First-principles data

At the r2SCAN-L level, cubic TiCuPtAl (F-43m, cubic) shows a mean atomic volume of 14.4 A^3/atom.

According to mBEEF, TaAlW6 (P4/mmm) has a mean atomic volume of 15.5 A^3/atom.

According to rev-vdW-DF2, orthorhombic Ba4Se3Te (Pmmm, orthorhombic) has a mean atomic volume of 38.7 A^3/atom.

At the r²SCAN level, monoclinic Hf3Zr3As3PN2 (Cm, monoclinic) shows a mean atomic volume of 16.8 A^3/atom.